formula & symmetry & functional & result \\
\hline
YSbO4 & I41/a & r2SCAN meta-GGA & n(O 2p) per atom summed over filled states 5.0; VBM-referenced center of mass of the occupied O 2p partial DOS -1.93 eV \\
Li8SbS6 & R-3 & r2SCAN meta-GGA & n(Sb 5s) per atom summed over filled states 1.7; VBM-referenced center of mass of the occupied Sb 5s partial DOS -8.91 eV; n(Sb 5p) per atom summed over filled states 2.3; n(S 3p) per atom summed over filled states 5.2; VBM-referenced center of mass of the occupied S 3p partial DOS -2.29 eV \\
ZrP2S7 & Fddd & r2SCAN+rVV10 & n(Zr 4d) per atom summed over filled states 2.6; n(P 3p) per atom summed over filled states 2.8; n(S 3p) per atom summed over filled states 4.5; VBM-referenced center of mass of the occupied S 3p partial DOS -2.56 eV \\
CsV4Se8O24Cl & I4 & r2SCAN+U & n(Cs 5p) per atom summed over filled states 6.0; VBM-referenced center of mass of the occupied Cs 5p partial DOS -7.35 eV; n(V 3d) per atom summed over filled states 3.0; VBM-referenced center of mass of the occupied V 3d partial DOS -3.17 eV; n(Se 4p) per atom summed over filled states 2.0; VBM-referenced center of mass of the occupied Se 4p partial DOS -5.82 eV \\
ZrZn2 & P6_3/mmc & r2SCAN meta-GGA & n(Zr 4d) per atom summed over filled states 3.6; band center ε_4d − EF of occupied Zr states -1.65 eV; n(Zn 3d) per atom summed over filled states 9.9; band center ε_3d − EF of occupied Zn states -7.16 eV \\
AgMg2WO6 & P1 & r2SCAN meta-GGA & n(Ag 4d) per atom summed over filled states 9.5; VBM-referenced center of mass of the occupied Ag 4d partial DOS -2.94 eV; n(W 5d) per atom summed over filled states 3.0; VBM-referenced center of mass of the occupied W 5d partial DOS -5.14 eV; n(O 2p) per atom summed over filled states 5.1; VBM-referenced center of mass of the occupied O 2p partial DOS -3.18 eV \\
La4IrZn3 & P4/mmm & r2SCAN meta-GGA & n(La 5d) per atom summed over filled states 2.5; band center ε_5d − EF of occupied La states -1.90 eV; n(La 4f) per atom summed over filled states 0.2; band center ε_4f − EF of occupied La states -1.32 eV; n(Ir 5d) per atom summed over filled states 8.1; band center ε_5d − EF of occupied Ir states -2.30 eV \\
TiTaPdCu & P4mm & r2SCAN meta-GGA & n(Ti 3d) per atom summed over filled states 2.8; band center ε_3d − EF of occupied Ti states -1.99 eV; n(Ta 5d) per atom summed over filled states 4.1; band center ε_5d − EF of occupied Ta states -2.37 eV; n(Pd 4d) per atom summed over filled states 9.3; band center ε_4d − EF of occupied Pd states -3.77 eV \\